DFT results

interstitial H in amorphous In-Ga-Zn oxide (In:Ga:Zn = 3:1:2), charge -1, as a hydroxyl whose O is bonded to Ga at 1.84 Å, In at 2.21 Å, with the next O 2.08 Å from H / DFT (r2SCAN) (remark: a learned potential made the glass; this method's wavenumbers just missed their lab check) / harmonic vibrational frequency of the O-H stretch 3718 1/cm / oxygen–hydrogen bond length 0.966 Å / q_Bader(H) 0.60 e